Calculated properties

| crystal | space group | system | method | remark | result |
|---|---|---|---|---|---|
| RuCl(CO)$_{3}$* + AlH$_{3}$Cl* → RuHCl(CO)$_{3}$* + AlH$_{2}$Cl* on RuAl(110) (Al/Ru termination) | - | - | rev-vdW-DF2 | this method missed its lab check; further bonds break past the saddle | activation barrier from reactants adsorbed at infinite separation 0.70 eV |
| amorphous mixed oxide of indium, gallium and zinc in the atomic proportions 1:2:1 | - | H atom (neighbours Zn at 1.71 Å (which has 3 O), In at 1.98 Å (4 O); nearest O at 2.72 and 2.80 Å) at an O vacancy holding one H (charge 0; as H on metal; the missing O was bonded to 1 In, 1 Ga and 1 Zn; nearest metals Zn at 1.7 Å, Ga at 2.0 Å, In at 2.6 Å, Ga at 3.1 Å and Ga at 3.3 Å) | DFT-r2SCAN | not checked against measurements; a learned potential made the glass; it may ionize in a larger cell; this form is never the stable one in HSE06 | A$_{iso}$(¹H) 93 MHz; ¹H hyperfine coupling tensor principal component (smallest in magnitude) 85.0 MHz; A$_{mid}$(¹H) (hyperfine principal value of intermediate magnitude) 86.0 MHz; ¹H hyperfine coupling tensor principal component (largest in magnitude) 107 MHz |
| hexagonal vanadium disilicide (VSi$_{2}$) | #180 | freestanding 1.48-nm-thick (0001)-oriented thin film, at 300 K, for charge transport in the [10$\bar{1}$0] direction in a slab of 7 atomic planes | PBEsol on rescaled r2SCAN geometries | not checked against measurements | G$_{ball}$/W 7.09 G₀/nm; ballistic conductance per unit area 0.373 ×10¹⁵ S/m²; ballistic G/A as a fraction of the bulk value 0.879; (σ/τ)/(σ/τ)_bulk at equal constant τ 0.882; ratio of majority-spin to total ballistic conductance 46 % |
| orthorhombic platinum silicide (PtSi) | #62 | MnP-type, b < a < c, uniaxial tension along [001], all other stress components relaxed | DFT-r2SCAN | in r2SCAN the structure is unstable, or nearly so, even before it's strained | E$_{strain}$ at tensile strain ε = 12.5% 116.0 meV atom⁻¹; E$_{strain}$ at tensile strain ε = 13.1% 124.9 meV atom⁻¹ |
| short-circuited SrNbO$_{3}$/KNbO$_{3}$/SrNbO$_{3}$ (001) capacitor with a tetragonal P4mm film and NbO$_{2}$-terminated electrodes | - | 17 cation planes thick, ending in KO, cubic perovskite SrNbO3 strained to fit the film, started as one domain, polarity named as it started | PBEsol with a finer k-mesh on r2SCAN+rVV10 geometries | the same calculation in HSE06 missed its lab check; the film split into two opposed domains, so its polarization and field are only means; sensitive to the k-mesh; carriers spilled into the film in r2SCAN+rVV10, so barriers and fields reflect a pinned band edge, not the interface; rough, as the potential in the film isn't linear | electron barrier height for polarization directed away from the interface -0.40 eV; electron Schottky barrier height with polarization pointing toward the interface -0.44 eV; p-type Schottky barrier with polarisation pointing away from the interface 1.91 eV; depth of the valence-band maximum below the electrode Fermi level (P toward the interface) 1.96 eV |
| Al2SiO5 on GaN(0001) | - | Ga dangling bond (backed by three N) with Si in place of the Ga (charge +1; spin moment 1 μB; 1.0 Å into the GaN from the interface at the Ga face (0001) of GaN; nearest its centre are Si at 0.0 Å, N at 1.8 Å and N at 1.8 Å) in a stack | PBEsol on HSE06 geometries | atoms' shifts narrowly missed their lab check; one small model of the interface | defect-induced ΔE$_{B}$(N 1s) (initial state, one atom 1.8 Å from the defect center, 3rd highest of 3 distinct values there) 0.83 eV; defect-induced N 1s core-level binding energy shift (initial-state approximation, single atom at 1.8 Å from the defect centre, 2nd highest in value of 3 groups there) 0.96 eV; defect-induced chemical shift of the nitrogen 1s binding energy (initial state, one atom, highest value among 3 environments at 1.8 Å from the defect centre) 1.09 eV; defect-induced Ga 2p BE shift without final-state effects (one atom 3.1 Å from the defect center, lower signed value of the 2 site types there) 0.52 eV; defect-induced Ga 2p core-level binding energy shift (initial-state approximation, single atom at 3.1 Å from the defect centre, higher-valued of 2 groups there) 0.63 eV; mean initial-state Ga 2p core-electron binding energy shift (ΔCEBE) induced by the defect on 6 atoms lying 3.2 Å from its centre, the lower in value of 2 classes at that radius 0.58 eV |
| In$_{2}$O$_{3}$ (amorphous) | - | In atom (bonded to 5 O; 3.11 Å from the defect) at interstitial H (charge -1; as a hydroxyl; nearest metals In at 2.3 Å, In at 2.7 Å, In at 2.7 Å, In at 2.8 Å and In at 3.1 Å) | DFT-r2SCAN | not checked against measurements; a learned potential made the glass; it may ionize in a larger cell; metals trap two of the electrons, and in HSE06 such forms are almost never as stable as charge +1; includes a lasting rearrangement of the glass; without the cell's charged background, about 0.2 eV higher per unit of positive charge; with the core hole its sign may differ | initial-state contribution to the In 1s binding energy shift from the average over In atoms in the defect-free film -0.10 eV; change in the atom's initial-state In 1s binding energy on introducing the defect 0.08 eV |
| O2 adsorbed on Ge(111), with one H on each top Ge atom | - | coverage 0.80 per nm², intact | RPBE-D3//r2SCAN+rVV10 | not checked against measurements; at best metastable, as a reacted form is lower in r2SCAN+rVV10 | ΔE$_{ads}$ (negative means binding) -0.07 eV |
| tetragonal rutile stannic oxide | - | Sn-site In paired with O-site F, charge +1, spin 1/2, about Cs symmetry, nucleus: Sn with 6 O at 2.00 to 2.17 Å, 2.17 Å from the atom with the most spin | DFT-HSE06 | - | Voronoi spin population of the atom -0.006 electrons; N$_{s}$↑ − N$_{s}$↓ in the atom's PAW sphere -0.003 electrons; PAW-sphere p spin population of the atom -0.006 electrons; d-orbital spin population in the atom's PAW sphere -0.003 electrons; f-orbital spin population in the atom's PAW sphere 0.001 electrons |
| hexagonal tantalum mononitride (TaN) | #187 | S interstitial migration, host N pushed off its site and replaced by S in the relaxed initial state | r2SCAN+rVV10 on rescaled r2SCAN geometries | not checked against measurements; the small cell strains the interstitial, raising its energy; the small cell strains the saddle, raising its energy; a lower path may have been missed | migration energy E$_{m}$ within the (001) plane excluding ZPE 4.94 eV; migration energy E$_{m}$ within the (001) plane including r2SCAN ZPE 4.91 eV |
| RuSi | Pm-3m | Ti migration by the interstitial mechanism | optB86b-vdW on r2SCAN geometries | not checked against measurements | barrier to long-range 3D migration 2.05 eV; transition-state solution energy of Ti, highest saddle, vs. elemental bulk Ti 7.18 eV; energy of the true interstitial relative to the lowest-energy configuration, in which it occupies a host site 1.66 eV; migration barrier for purely interstitial diffusion, without occupying a host lattice site 0.61 eV |
| beta-gallia | #12 | Ga-site Mg paired with Ga-site Hf, charge +1, spin 1/2, on the Ga site with 6 O at a mean 2.00 Å and the Ga site with 6 O at a mean 2.00 Å, about C1 symmetry, nucleus: Ga with 6 O at 1.93 to 2.09 Å, 2.09 Å from the atom with the most spin | r2SCAN on HSE06 geometries | - | ⁶⁹Ga quadrupole coupling constant 15.8 MHz; Voronoi spin population of the atom -0.006 electrons |
| bare (110)-oriented molybdenum surface | - | C atom (bonded to 2 H and C, and to 3 Mo of the surface; one of 2 alike) of intact adsorbed (2,4-dimethylpentadienyl)(ethylcyclopentadienyl)ruthenium, adsorbed at an areal density of 0.89/nm² | r2SCAN on r2SCAN+rVV10 geometries | partly dissociated, with a bond stretched by over 18% | ground-state Bader charge of C -0.49 e; Bader charge of C with the core hole (hole charge included) -1.24 e; increase in the adsorbate's Bader electron population with the core hole (an overestimate of the charge transfer) 0.78; max–min spread in initial-state C 1s chemical shifts among like atoms 0.12 eV |
| the aqueous equilibrium [Ni(C2H4NO2)2(H2O)2] + C2H4NO2⁻ ⇌ [Ni(C2H4NO2)3]⁻ + 2 H2O | - | ligand, in any protonation state: glycinate | ωB97M-V/SMD//B3LYP-D4 with no outer waters | this method missed its lab check; the method's mean absolute error on like measurements is 9.3 log units | lg K for complex formation at 25 °C 9.5; standard-state reaction Gibbs free energy (25 °C) -54.5 kJ mol⁻¹ |
| nonpolar layered hexagonal Zn$_{0.67}$Mg$_{0.33}$O in which the layers are held flat, sodium substitutes for 8.33% of the cations and 4.17% of the oxygen sites are left empty to compensate | - | zero external stress, random alloy modelled by one Zn$_{28}$Mg$_{16}$Na$_{4}$O$_{46}$ SQS | HSE06 on r2SCAN+rVV10 geometries | not checked against measurements | E − E$_{wz}$ 59.4 meV per formula unit |
| otherwise H-covered 3C-SiC(001)-2×1 | - | reaction SiCl2(g) + CH3* → CH2(SiHCl2)* (insertion in a surface bond) at a surface Si atom, H bonded to a neighbouring Si, A = 1.52 nm² per cell | ωB97M-V//r2SCAN+rVV10 | not checked against measurements | ΔE‡ (from the adsorbed state) 2.23 eV; E$_{TS}$ relative to separated reactants 1.80 eV; barrier for the reverse reaction 3.59 eV; ΔE‡_overall, largest rise from any state to a subsequent one 2.23 eV |
| Ru(0001) with no preadsorbed species | - | band of the antisymmetric deformation of CH3 bonded to O (2 modes per cell) at the reacting site before the step OMe* + H* → MeOH (earlier: MeOH dissociates at a bond to H), 1.0 nm² surface cell | DFT-PBEsol | not checked against measurements | IR intensity per cell from the dynamic dipole normal to the surface 0.0 km/mol |
| gaseous CuCp(SMe2) | - | name: (cyclopentadienyl)(dimethyl sulfide)copper | binary-encounter-Bethe (BEB) theory on G0W0 levels//ωB97X-D3(BJ) | not checked against measurements | electron-impact TICS at 50 eV 24.3 Å²; electron-impact TICS at 70 eV 26.0 Å²; electron-impact TICS at 100 eV 25.8 Å²; electron-impact TICS at 200 eV 21.3 Å²; electron-impact TICS at 500 eV 13.2 Å²; electron-impact TICS at 1000 eV 8.22 Å² |
| aluminum nitride (AlN) | - | Al-site Sc paired with N-site O, charge 0, spin 1/2, about C1 symmetry, nucleus: Al with 4 N at 1.87 to 1.90 Å, 5.31 Å from the atom with the most spin | r2SCAN on HSE06 geometries | - | ²⁷Al quadrupolar coupling constant 2.09 MHz; Voronoi spin population of the atom 0.011 electrons |
| monoclinic zirconium oxide | - | Zr-site Sr paired with Zr-site Si, charge -1, spin 1/2, about C1 symmetry, nucleus: Zr with 7 O at 2.07 to 2.28 Å, 2.17 Å from the atom with the most spin | DD-PBE0 on HSE06 geometries | this charge is never the stable one | Voronoi spin population of the atom -0.001 electrons |
| hexagonal Al1 N1 Ti2 | #194 | Pt diffusion via vacancies, occupying the Al lattice site, associated with a missing Al atom | RPBE on r2SCAN geometries | not checked against measurements | E$_{b}$(solute–vacancy), with E$_{b}$ > 0 for attraction 0.03 eV |
| α-cristobalite SiO$_{2}$(101) with a single-silanol density of 4.9 nm⁻² | - | band of the antisymmetric C-H stretch of CH3 bonded to N (the lower in wavenumber of 2 such; 3 modes per cell) at the reacting site after the step O-SiMe3* + Sn(NMe2)4 → O-Sn(NMe2)3* + SiMe3(NMe2) (earlier: SiMe3(NMe2) binds at O-H and loses NMe2 as HNMe2), 1.6 nm² surface cell | rev-vdW-DF2 | such values missed their lab check in r2SCAN+rVV10; the product may have lower forms | intensity-weighted harmonic frequency ΣI_iω_i/ΣI_i 2948 cm-1 |
| V_Si near the interface of ZrO$_{2}$/SiO$_{2}$ on Si(001) | - | in Si, 7.2 Å from interface 1 (upper Si(001) face in contact with SiO$_{2}$), site coordinated by 4 Si | DFT-r2SCAN | one site in one model; a nearby site is lower; a lower state of another sort isn't counted; the defect moves or rebonds away from this site; the same calculation in HSE06 missed its lab check | defect effective U parameter centered on charge state 0 0.26 eV |
| gas-phase ligand exchange MoHCp(CO)3 + Zn(C2H5)2 → Mo(C2H5)Cp(CO)3 + ZnH(C2H5) | - | - | PBE0-D3(BJ)//ωB97X-D3(BJ) | not checked against measurements | ΔH$_{rxn}$ at 298 K 57.7 kJ mol⁻¹ |
| reaction Rh(acac)(cod)* → Rh(cyclo[CH2CH2CHCHCH2CHCHCH])(acac)* + H* on Rh(211) precovered with 7.3 CO per nm² | - | 1.78 nm² cell, acac: acetylacetonate, cod: 1,5-cyclooctadiene | RPBE//rev-vdW-DF2 | the reactant is unbound in this method, so this means little | forward barrier E$_{a}$,fwd, referenced to the adsorbed reactant 2.26 eV |
| CrF$_{3}$(01$\bar{1}$2) slab at its fivefold-coordinated site | - | reaction Cr* + F* + Hhfac(g) → Cr(hfac)* + HF(g) at a top Cr atom (originally bonded to 5 F), 1.27 nm² supercell | RPBE//r2SCAN+rVV10 | not checked against measurements | energy of reaction for ligand uptake 0.04 eV |
| rutile (titania) | - | Ti-site Pt, charge +1, spin 1/2, about C1 symmetry, nucleus: O with 3 Ti at 1.92 to 2.05 Å, 2.77 Å from the atom with the most spin | DD-PBE0 on HSE06 geometries | the sign means little, as η is near 1 | ¹⁷O nuclear quadrupole coupling e²Qq/h 1.28 MHz |
| gallium(III) arsenide (GaAs) | - | As-site Se paired with As-site C, charge 0, Cs symmetry, local vibrational mode: the 3rd highest of 3, mainly a stretch of Ga-C | HSE06 at r2SCAN's lattice | - | harmonic vibrational frequency (64-site supercell, single k-point) 557 cm-1 |
| MgCl$_{2}$ (10$\bar{1}$4) surface | - | reaction Mg(CH3COO)* + Cl* → Mg vacancy + MgCl(CH3COO)(g) at a top Mg atom (originally bonded to 5 Cl), 1.56 nm² supercell | HSE06-D3(BJ)//r2SCAN+rVV10 | not checked against measurements | ΔE$_{des}$ of the etch product 3.41 eV |
| rhombohedral barium titanium oxide | #160 | N at an interstitial site | DFT-r2SCAN | - | shortest N–O separation, defect charge +5 1.26 Å; shortest N–O separation, defect charge +3 1.28 Å; shortest N–O separation, defect charge +2 1.37 Å; shortest N–O separation, defect charge 0 1.31 Å; shortest N–O separation, defect charge -1 1.38 Å |
| amorphous In-Ga-Zn oxide (In:Ga:Zn = 2:3:1) | - | In atom (neighbours O at 2.06, 2.14, 2.16, 2.18, 2.29 and 2.42 Å; nearest metal Ga at 3.08 Å; 3.84 Å from the defect) at an O vacancy holding one H (charge 0; as H on metal; the missing O was bonded to 2 In, 1 Ga and 1 Zn; nearest metals In at 2.0 Å, Zn at 2.2 Å, Ga at 2.4 Å, In at 2.9 Å and Ga at 3.5 Å) | HSE06 on r2SCAN geometries | a learned potential made the glass; it may ionize in a larger cell; this form is never the stable one in HSE06 | N$_{s}$↑ − N$_{s}$↓ in the atom's PAW sphere 0.002 electrons; atomic p spin population (PAW sphere) 0.003 electrons; d-projected spin population within the atomic PAW sphere 0.001 electrons |
| interstitial O near the a-SiO$_{2}$/a-InGaZnO$_{4}$ interface in structure model 2 | - | site in a-SiO$_{2}$ at 0.4 Å from interface no. 2, bound to 2 O in the +2 state and to 1 Si plus 2 Zn in the -2 state | DFT-r2SCAN | one site in one model; includes a wider rearrangement of the stack; the defect moves or rebonds away from this site; not converged with the cell's size; the same calculation in HSE06 missed its lab check | thermodynamic charge-state transition energy (-1/-2) measured from the valence band top of amorphous InGaZnO$_{4}$ 0.94 eV |